Computed values

## Ba2SrSb2 [P-3m1, no. 164]
PET-OMat-S (machine-learned potential) results
single-crystal elastic constant C44: 14.88 GPa
Poisson's ratio (Hill): 0.322
longitudinal acoustic velocity (polycrystalline average): 2.923 km s⁻¹
vt (polycrystal): 1.499 km s⁻¹
Debye temperature ΘD from the average sound velocity: 141.9 K

## Ge2HgS2Te [P-3m1, no. 164]
SCAN results
near-Fermi-level density of states (DOS, window half-width ≈ 0.2 eV): 0.160 states/eV per atom